Calculated properties

low-density a-InGaZnO4 (ρ = 5.24 g/cm³), Zn atom (bonded to 4 O and 1 H; to 4 O without the defect; 1.84 Å from the defect) at an O vacancy holding one H (charge -1; as H on metal; the missing O was bonded to 1 In, 1 Ga and 1 Zn; nearest metals In at 1.5 Å, Ga at 1.7 Å, Zn at 1.9 Å, Zn at 3.4 Å and Zn at 3.4 Å) by DFT-r2SCAN (remark: not checked against measurements; a learned potential made the glass; metals trap two of the electrons, and in HSE06 such forms are almost never as stable as charge +1; without the cell's charged background, about 0.2 eV higher per unit of positive charge; with the core hole its sign may differ) => initial-state Zn 1s binding-energy shift (relative to its element's mean in the defect-free film) 0.24 eV, initial-state Zn 1s binding-energy shift (relative to the same atom without the defect) 0.36 eV